α-cristobalite SiO2(101) with 4.9 single silanols per nm², band of the bend of CH bonded to two C and Hf (mixed with the C-C stretch of CH bonded to two C and Hf; the 2nd highest in wavenumber of 4 such; 6 modes per cell) at the reacting site after the step O-H* + Hf(MeCp)2Me(OMe) → O-Hf(MeCp)2Me* + MeOH, 1.6 nm² cell
functional: r2SCAN+rVV10
remark: such values missed their lab check in r2SCAN+rVV10; the product may have lower forms
harmonic wavenumber (intensity-weighted mean): 1069 cm-1
harmonic wavenumber with D in place of H: 800 cm-1